Calculated properties

crystal	space group	system	method	remark	result
Pt2Pd3Zn2	-	slab model of the (100) surface, roughly 13 angstroms thick, using the ordered phase's crystallographic axes, outermost palladium atoms replaced by copper	vdW-DF-cx	-	mean density of states in a window of roughly ±0.2 eV centred on EF 0.531 states/eV per atom
NiCu	-	slab model of the (001) surface, around 12 Å in thickness	PBEsol	-	mean density of states in a window of roughly ±0.2 eV centred on EF 1.347 states/eV per atom; degree of spin polarisation around EF -59.03 %; maximum local spin moment 0.430 μB
Ca2Ni2Ge	-	slab model of the (100) surface, roughly 9 angstroms thick, using the ordered phase's crystallographic axes, outermost calcium atoms replaced by barium	PBEsol	-	mean density of states in a window of roughly ±0.2 eV centred on EF 0.661 states/eV per atom
GaSnTe	R-3m	two-dimensional crystal, layer count 2	HSE06+D3(BJ)	-	mean density of states in a window of roughly ±0.2 eV centred on EF 0.029 states/eV per atom
Sc6PAs5(010) surface	C2/m	11.4 Å thick film	PBEsol	-	mean density of states in a window of roughly ±0.2 eV centred on EF 0.267 states/eV per atom
La3RhNi2Sn3	P-62m	-	HISS	-	mean density of states in a window of roughly ±0.2 eV centred on EF 0.271 states/eV per atom
Cr3Si4(110) surface	I4/mmm	10.7 Å thick film	r2SCAN	-	mean density of states in a window of roughly ±0.2 eV centred on EF 0.464 states/eV per atom
Ni2CuGe4(0001) surface	R-3m	16.2 Å thick film	PBEsol	-	mean density of states in a window of roughly ±0.2 eV centred on EF 0.439 states/eV per atom
PuPt2Si2(100) surface	P4/nmm	4.2 Å thick film	LDA	not the ground state	mean density of states in a window of roughly ±0.2 eV centred on EF 2.552 states/eV per atom; degree of spin polarisation around EF 71.60 %
tetragonal VIr(101) surface	-	13.1 Å thick film	r2SCAN	-	mean density of states in a window of roughly ±0.2 eV centred on EF 0.796 states/eV per atom
LaCoC2	Amm2	-	HSE06	-	mean density of states in a window of roughly ±0.2 eV centred on EF 0.093 states/eV per atom
CaPdPtGe2(100) surface	I-4m2	8.6 Å thick film	HSE06	-	mean density of states in a window of roughly ±0.2 eV centred on EF 0.398 states/eV per atom